DFT results

At the r2SCAN with half a core hole level, an O atom (of a hydroxyl; neighbours Zn at 2.02 Å (which has 4 O), Zn at 2.12 Å (4 O), In at 2.15 Å (5 O); H at 0.978 Å; 0.98 Å from the defect) at interstitial H (charge +1; as a hydroxyl; nearest metals Zn at 2.3 Å, Zn at 2.4 Å, In at 2.6 Å, Zn at 2.7 Å and Ga at 2.9 Å) in amorphous InGaZnO4 of low density (4.75 g/cm³) (1 eV broadening, energy scale calibrated to ZnO's measured peak) (remark: such values missed their lab check; a learned potential made the glass) shows an onset of the O K-edge absorption (where the cross-section reaches 0.25 Mb) of 533.71 eV, a centroid of the O K-edge absorption (over 528 to 548 eV) of 540.23 eV, a peak energy of the O K-edge absorption (1st of 3 peaks) of 536.1 eV, a peak energy of the O K-edge absorption (2nd of 3 peaks) of 539.5 eV and a peak energy of the O K-edge absorption (3rd of 3 peaks) of 545.1 eV.

According to r2SCAN with half a core hole, an O atom (of a hydroxyl; neighbours Zn at 2.02 Å (which has 4 O), In at 2.21 Å (6 O), Zn at 2.27 Å (5 O); H at 0.990 Å; 0.99 Å from the defect) at interstitial H (charge +1; as a hydroxyl; nearest metals Zn at 2.4 Å, In at 2.5 Å, Zn at 2.6 Å, In at 2.6 Å and In at 2.7 Å) in In-Zn-O in the amorphous phase (In:Zn at. ratio 1:1) (1 eV broadening, energy scale calibrated to ZnO's measured peak) (remark: such values missed their lab check; a learned potential made the glass) has an onset of the O K-edge absorption (where the cross-section reaches 0.25 Mb) of 533.11 eV, a centroid of the O K-edge absorption (over 528 to 548 eV) of 539.89 eV, a peak energy of the O K-edge absorption (1st of 3 peaks) of 535.2 eV, a peak energy of the O K-edge absorption (2nd of 3 peaks) of 538.6 eV and a peak energy of the O K-edge absorption (3rd of 3 peaks) of 540.8 eV.

According to r2SCAN with half a core hole, an O atom (neighbours In at 2.02 Å (which has 5 O), In at 2.14 Å (6 O), In at 2.14 Å (6 O)) in amorphous In-Ga-Zn oxide (In:Ga:Zn = 2:1:1) (defect-free, quenched sample 2, 1 eV broadening, energy scale calibrated to ZnO's measured peak) (remark: such values missed their lab check; a learned potential made the glass) has an onset of the O K-edge absorption (where the cross-section reaches 0.25 Mb) of 530.81 eV, a centroid of the O K-edge absorption (over 528 to 548 eV) of 538.24 eV, a peak energy of the O K-edge absorption (1st of 5 peaks) of 533.1 eV, a peak energy of the O K-edge absorption (2nd of 5 peaks) of 534.8 eV, a peak energy of the O K-edge absorption (3rd of 5 peaks) of 538.2 eV and a peak energy of the O K-edge absorption (4th of 5 peaks) of 543.1 eV.

At the LAK with a full core hole on r2SCAN geometries level, an O atom (neighbours Ga at 1.82 Å (which has 4 O), Zn at 1.98 Å (5 O), In at 2.05 Å (5 O)) in amorphous In-Ga-Zn-O (In:Ga:Zn = 1:3:2) (defect-free, quenched sample 3, 1 eV broadening, energy scale calibrated to ZnO's measured peak) (remark: such values missed their lab check; a learned potential made the glass) shows an onset of the O K-edge absorption (where the cross-section reaches 0.25 Mb) of 532.02 eV, a centroid of the O K-edge absorption (over 528 to 548 eV) of 538.59 eV, a peak energy of the O K-edge absorption (1st of 4 peaks) of 535.4 eV, a peak energy of the O K-edge absorption (2nd of 4 peaks) of 537.8 eV, a peak energy of the O K-edge absorption (3rd of 4 peaks) of 543.3 eV and a peak energy of the O K-edge absorption (4th of 4 peaks) of 547.0 eV.